Computed values

r2SCAN on HSE06 geometries run on wurtzite ZnO [P63mc], Ag on Zn's site next to N on O's site, charge 0, spin 1, about C1 symmetry, nucleus: O with 3 Zn at 1.93 to 1.94 Å and 1 Ag at 2.25 Å, 3.44 Å from the atom with the most spin (remark: the ground state is unsure; in a test radical the isotropic part was over 25% off the all-electron value) finished: isotropic ¹⁷O hyperfine coupling a = -8.05 MHz, axial ¹⁷O hyperfine coupling b (A∥ = a + 2b) = -4.67 MHz